Simulation summary

H2O(ads) → OH(ads) + H(ads) on the Pt(111) surface was studied in optB88-vdW//rev-vdW-DF2 (remark: the same calculation in rev-vdW-DF2 missed its lab check), where its barrier height from the adsorbed reactant to the transition state equals 0.91 eV and its saddle-point energy with respect to the gaseous reactant equals 0.50 eV.
Zr-for-S substitution in a freestanding 1T-phase ZrS2 monolayer was studied in DFT-HSE06 (remark: the same atoms are lower as another defect; such values missed their lab check), where its E(+/0) - E_VBM equals 1.77 eV, its E_CBM - E(+/0) equals 0.28 eV and its position of the +1/0 defect transition level relative to E_vac equals -5.34 eV.
A nitrogen substitutional on oxygen (N(O)) in monoclinic gallium(III) oxide (3-coordinated O site next to two Ga_tet, net charge -1, [defect] = 1x10^20 cm^-3, free-carrier scattering not included, orientational average) was studied in HSE06 (partly with r2SCAN force constants) + T-matrix and Boltzmann transport (remark: the same calculation in r2SCAN missed its lab check on dopants that give free carriers; the defect's scattering is probably a little low), where its κ_L (300 K, boundary MFP 20 nm) equals 5.45 W/m·K, its κ_L (300 K, boundary MFP 100 nm) equals 8.72 W/m·K and its κ_L (300 K, boundary MFP 1000 nm) equals 13.1 W/m·K.
an extra Zn atom in amorphous Al3O3N (charge +2, mean over cells) was studied in DFT-r2SCAN (remark: a learned potential made the glass), where its Bader charge of Zn at the start of migration equals 1.24 e, its net spin moment at the start of migration equals 0 Bohr magnetons, its distance from Zn to its nearest atom at the start of migration equals 1.94 Å and its glass strain energy at the initial minimum of the migration path equals 1.81 eV.